eta-Ti3N2 by r2SCAN+rVV10 → total magnetic moment per atom 0.0 μB per atom
SrTi(BO3)2 [R-3] by hybrid DFT (HSE06) → total magnetic moment per atom 0.0 μB per atom
Li12BaSn [Fm-3c] by DFT (r2SCAN) → total magnetic moment per atom 0.1 μB per atom
full-Heusler ScCo2Sn by DFT (r2SCAN) → total magnetic moment per atom 0.0 μB per atom; vs lab value: saturation moment per atom = 0.255 μB (at 4.2 or 5 K)